First-principles data

[PBEsol] Pt2 Sc1 Zn3 (P6/mmm, hexagonal): formation energy per atom = -0.7 eV per atom